First-principles data

With r2SCAN+rVV10 with HSE06 band edges, we obtain for tetragonal BaO2(001)/hexagonal ZnO(11-20) a valence offset (film less substrate) of -0.185 eV and a conduction offset (film less substrate) of 1.15 eV. Calculations on a TaSi2/CdTe(110) Schottky junction with r2SCAN with HSE06 band edges (remark: this method failed a lab check: a barrier's change between two contacts on one III–V crystal; this method failed a lab check: a barrier's change between two nitrides or other such compounds on Si or Ge) yield an electron barrier of 0.140 eV and a hole barrier of 1.10 eV. Calculations on cubic Ca2Nb2O7(110) grown on cubic SrF2(110) with r2SCAN+rVV10 yield a work of separation of 0.598 J/m² and a shortest distance across of 2.04 Å. Calculations on cubic C(100)/cubic LiCl(100) with r2SCAN+rVV10 with HSE06 band edges yield a valence offset (film less substrate) of 1.54 eV and a conduction offset (film less substrate) of -1.05 eV. With r2SCAN meta-GGA, we obtain for ZrCuGeSi (P4/nmm) a formation energy of -0.53 eV/atom. Calculations on orthorhombic LaYO3(100) grown on cubic Ar(110) with r2SCAN+rVV10 yield a work of separation of 0.139 J/m², a shortest distance across of 3.17 Å and an interface dipole of 0.489 eV. With r2SCAN+rVV10, we obtain for monolayer BiOI on PtTe a unrelaxed work of separation of 0.252 J/m², a spacing of 3.64 Å, a work function of the contact of 4.78 eV and a change of vacuum level on adding the sheet of -0.0434 eV. With HSE06 with spin–orbit coupling, we obtain for Al0.9375Ga0.0625N/GaN on GaN(0001) (remark: this method failed a lab check: barrier for holes) a hole barrier from the first layer into the second of -0.493 eV. With r2SCAN+rVV10, we obtain for tetragonal TiH2(101) grown on orthorhombic ScAlN2(010) [wurtzite (10-10)] (remark: this method failed a lab check: work of separation) a work of separation of 1.53 J/m². Calculations on In5P3S3 (Pmm2) with r2SCAN+rVV10 yield a bulk modulus of 43 GPa. With r2SCAN+rVV10, we obtain for orthorhombic MgSiN2(120) grown on hexagonal AgAlO2(11-20) a work of separation of 2.55 J/m², a shortest distance across of 1.71 Å and an interface dipole of 0.416 eV. Calculations on hexagonal AcBr3(11-20) grown on trigonal SiO2(10-11), coincidence cell 2 with r2SCAN+rVV10 yield a shortest distance across of 2.21 Å. Calculations on cubic Mo(110) grown on tetragonal ZrSiO4(100), coincidence cell 4 with r2SCAN+rVV10 yield a shortest distance across of 2.04 Å and an interface dipole of 0.495 eV. Calculations on cubic Na(110) grown on orthorhombic ScSi(111) with r2SCAN+rVV10 yield a work of separation of 0.905 J/m², a shortest distance across of 2.89 Å and a contact potential of -1.23 eV. Calculations on rhombohedral CuGaO2(01-12) grown on tetragonal ZnIn2Te4(100) with r2SCAN+rVV10 yield a work of separation of 0.298 J/m², a shortest distance across of 2.85 Å and an interface dipole of 0.177 eV. With r2SCAN+rVV10, we obtain for cubic Ni(111) grown on cubic BP(110), coincidence cell 3 a shortest distance across of 2.00 Å and an interface dipole of -0.501 eV. With r2SCAN+rVV10 with HSE06 band edges, we obtain for Pm-3m ScAl3(111) on R-3 MgTiO3(0001) (remark: this method failed a lab check: a barrier's change between two metals on one substrate) an electron barrier of 0.541 eV and a hole barrier of 4.73 eV. With r2SCAN+rVV10, we obtain for cubic CoGa(110) grown on cubic GaAs(110) a shortest distance across of 2.39 Å and an interface dipole of 0.839 eV. Calculations on cubic HoMg(111) grown on trigonal SrZn2P2(0001) with r2SCAN+rVV10 (remark: this method failed a lab check: work of separation) yield a work of separation of 2.25 J/m². With r2SCAN+rVV10 with HSE06 band edges, we obtain for hexagonal LiO(11-20)/orthorhombic Sb2S3(100) a valence offset (film less substrate) of -1.12 eV and a conduction offset (film less substrate) of 1.46 eV. With r2SCAN+rVV10, we obtain for C2/m In2Si2O7(110) on Pm-3m PbTiO3(100) a work of separation of 1.28 J/m², a shortest distance across of 2.06 Å and an interface dipole of 0.225 eV. Calculations on cubic Rh(111) deposited on tetragonal InGaP2(100) [zincblende (110)] with r2SCAN+rVV10 with HSE06 band edges (remark: this method failed a lab check: a barrier's change between two metals on one substrate) yield an electron barrier of 0.424 eV and a hole barrier of 1.36 eV. With r2SCAN+rVV10, we obtain for Pnma PtSi(011) on Fm-3m Al(100) a work of separation of 2.07 J/m², a shortest distance across of 2.39 Å and a contact potential of 0.701 eV. Calculations on SrNi5P2 (Immm) with r2SCAN meta-GGA (remark: the magnetic order is undecided) yield a net magnetic moment of 0.05 μB/atom. Calculations on tetragonal Ta2Ni(101) deposited on rhombohedral MgCN2(01-12) with r2SCAN+rVV10 with HSE06 band edges (remark: this method failed a lab check: a barrier's change between two metals on one substrate) yield an electron barrier of 1.72 eV and a hole barrier of 3.30 eV. Calculations on orthorhombic YF3(010) grown on cubic GeTe(100) with r2SCAN+rVV10 yield a work of separation of 0.284 J/m², a shortest distance across of 2.96 Å and an interface dipole of -0.126 eV. Calculations on Lu4Mg3O9 (R32) with r2SCAN meta-GGA yield a calculated band gap of 3.78 eV. Calculations on orthorhombic NiSb2(010) grown on cubic Ir(100), coincidence cell 3 with r2SCAN+rVV10 yield a work of separation of 3.15 J/m², a shortest distance across of 2.56 Å and a contact potential of -0.941 eV. Calculations on orthorhombic BaB2Se6(001)/orthorhombic GeSe(001) with r2SCAN+rVV10 with HSE06 band edges yield a valence offset (film less substrate) of -0.985 eV and a conduction offset (film less substrate) of 0.274 eV. With r2SCAN+rVV10, we obtain for orthorhombic TaB(111) grown on rhombohedral Sb2TeSe2(0001) a shortest distance across of 2.24 Å. Calculations on P213 RuSi(100) on Fm-3m HgF2(111) with r2SCAN+rVV10 with HSE06 band edges yield a valence offset (film less substrate) of 2.21 eV and a conduction offset (film less substrate) of 0.418 eV. With r2SCAN+rVV10, we obtain for F-43m GaP(110) on Fm-3m CaF2(110), fit 4 a work of separation of 0.452 J/m², a shortest distance across of 1.91 Å and an interface dipole of 2.30 eV.